Calculated properties

| formula | symmetry | case | functional | remark | result |
|---|---|---|---|---|---|
| monoclinic hafnium(IV) oxide | P2<sub>1</sub>/c | defect pair of a substitutional carbon impurity at the oxygen site and a substitutional lanthanum impurity at the hafnium site, on the O site with 3 Hf neighbours at a mean 2.08 Å, net spin 2 μB at charge +1 and 1 μB at charge 0, in a metastable form at charge 0 | r2SCAN | it has rearranged away from the named sites; one charge is never the lowest (negative U); this method missed its lab check | (+/0) CTL above the VBM 2.31 eV; donor ionization energy (+/0) 2.28 eV |
| α-Al2O3 | R-3c | C on Al's site, net spin 0 μB at charge -1 and 1 μB at charge -2, in a metastable form at charge -1 | HISS | it has rearranged away from the named sites; one charge is never the lowest (negative U); this method missed its lab check | (−/2−) CTL above the VBM 6.40 eV; (−/2−) CTL below the CBM 3.04 eV |
| sinoite (disilicon dinitride oxide) | - | defect pair of a substitutional fluorine impurity at the oxygen site and a substitutional phosphorus impurity at the silicon site, in its lowest form at each charge | HSE06 | not checked against measurements | (0/2−) CTL above the VBM 5.24 eV; rate of change with pressure of E<sub>T</sub> − E<sub>V</sub> for the (0/-2) level 33 meV/GPa; pressure derivative of the (0/-2) level depth below the conduction-band minimum 25 meV/GPa |
| rhombohedral perovskite lanthanum aluminium oxide | - | defect pair of a substitutional calcium impurity at the lanthanum site and a substitutional hafnium impurity at the aluminum site, in its lowest form at each charge | HSE06 | not checked against measurements | (+/0) CTL above the VBM 0.21 eV |
| 4H-SiC | P63mc | interstitial Ru, net spin 1 μB at charge +1 and 0 μB at charge 0, in a metastable form at charge +1 | r2SCAN | one charge is never the lowest (negative U); this method missed its lab check | (+/0) CTL above the VBM 1.13 eV; donor ionization energy (+/0) 1.48 eV |
| ordered Mg<sub>0.125</sub>Zn<sub>0.875</sub>Se | F-43m | substitutional copper impurity at the zinc site, an ordered alloy, on the 4b site with 4 Se neighbours at a mean 2.47 Å | DD-RSH-CAM | less sure for a partly filled d or f shell; this method missed its lab check | acceptor ionization energy (0/−) 1.84 eV; (0/−) CTL below the CBM 1.36 eV |
| alpha-AlF3 | R-3c | interstitial Mn | HSE06 | a lower state may be missing; less sure for a partly filled d or f shell; the carriers may be the host's own; a charge may not be stable; the host's gap may be too narrow; the guest may have taken a host atom's site; this method missed its lab check | (3+/2+) CTL above the VBM 0.64 eV; (3+/2+) CTL below the CBM 9.91 eV |
| BN | F-43m | C on N's site, net spin 0 μB at charge +1 and 1 μB at charge 0 | r2SCAN | one charge would lose its carrier to a band; this method missed its lab check | (+/0) CTL above the VBM -0.10 eV; donor ionization energy (+/0) 5.09 eV |